DFT results

At the DFT-LDA level, the (11-20) surface of HgZn4Se3Te2 [R3m] (4.2 Å film) shows a computed direct gap Eg,dir of 2.430 eV.
At the DFT (PBE) level, a substitutional Al impurity at the Co site (site 2 of 2) in C14 TaCo2 [P63/mmc] (sublattice concentration 1/24) shows a density of electronic states g(E) within roughly 0.4 eV on either side of the Fermi level of 1.398 states/eV per atom, a spin polarisation in the vicinity of the Fermi level of -7.96 % and a largest atomic spin magnetic moment of 0.709 μ_B.
According to PET-OMat-S (machine-learned potential), a neutral Te interstitial in Ge3 S1 Se1 Te1 [Cm] (referenced to the elemental phases, 24 atoms per supercell, biaxial ε∥ = -1.5% in (11-20)) has a defect formation energy of 2.06 eV.
According to DFT (PBE), LaNi2Ge2 (lanthanum nickel germanide) [I4/mmm] has a density of electronic states g(E) within roughly 0.4 eV on either side of the Fermi level of 0.719 states/eV per atom.
At the DFT (PBEsol) level, a (110) film of InP (about 13 Å thick) shows a CBM depth below vacuum of 4.24 eV.
At the DFT (PBEsol) level, a (001)-oriented rock-salt barium monoxide surface [Fm-3m] (5.5 Å thick layer) shows a surface energy σ of 0.28 J m-2.
At the r2SCAN meta-GGA level, the (010) surface of PdNiGe2 [Pmc21] (18.0 Å film) shows a density of electronic states g(E) within roughly 0.2 eV on either side of the Fermi level of 0.392 states/eV per atom.
At the DFT (PBEsol) level, a (111) slab of Sc-Ir compound ScIr3 (thickness t ≈ 9 Å) shows a density of electronic states g(E) within roughly 0.2 eV on either side of the Fermi level of 1.011 states/eV per atom.